Calculated properties

With transition-state theory on optB88-vdW//r2SCAN+rVV10, we obtain for the reaction [C6H5N]H* + LaCp3 → [C6H5N]La(C5H5)2* + CpH (LaCp3 = tris(cyclopentadienyl)lanthanum) at a full inhibitor layer of aniline (bound by aniline + OH* → C6H6N* + H2O; 4.2 per nm²), less one molecule per cell, on a-HfO2 with a surface OH coverage of 6.7 per nm² (lateral cell area 1.19 nm², under 10 Pa of gas) (remark: not checked against measurements; one patch of a glass that a learned potential made; with estimated vibrations) a log10(net TOF / s⁻¹) at 150 °C, without competing reactions of -9.1, a log10(net TOF / s⁻¹) at 250 °C, without competing reactions of -7.7 and a log10(net TOF / s⁻¹) at 350 °C, without competing reactions of -6.9.
Calculations on tris(acetylacetonato)rhodium adsorbed on TiN (100), bare (simulation cell cross-section 1.78 nm²) with transition-state theory on optB88-vdW//r2SCAN+rVV10 (remark: not checked against measurements; crowded by its periodic images; the adsorbed molecule has a nearly broken bond) yield an Arrhenius activation energy for molecular desorption (250 °C) of 4.33 eV, a log10 k_des (k_des in s⁻¹) for desorption of the intact molecule at 150 °C of -32.2, a log10 k_des (k_des in s⁻¹) for desorption of the intact molecule at 250 °C of -22.3, a log10 k_des (k_des in s⁻¹) for desorption of the intact molecule at 350 °C of -15.7 and a log10 k_des (k_des in s⁻¹) for desorption of the intact molecule at 450 °C of -10.9.
Calculations on the reaction [C6H5O3P]H* + MoO2Cl2 → [C6H5O3P]MoO2Cl* + HCl at a full inhibitor layer of phenylphosphonic acid (bound by PhPO3H2 + OH* → PC6H6O3* + H2O; 3.4 per nm²), less one molecule per cell, on a-SiO2 with a surface OH coverage of 4.1 per nm² (lateral cell area 1.45 nm², under 10 Pa of gas) with transition-state theory on r2SCAN+rVV10 (remark: not checked against measurements; one patch of a glass that a learned potential made; the slab has a lower form; with estimated vibrations) yield an Arrhenius activation energy of the surface reaction starting from the adsorbed state at 400 °C of 1.05 eV, a log10 of the frequency factor for reaction of the adsorbed molecule in s⁻¹ at 400 °C of 13.2, a log10 of the first-order rate constant for reaction of the adsorbed species, in s⁻¹, at 400 °C of 5.4 and a log10 of the reactive sticking probability at 400 °C of -2.6.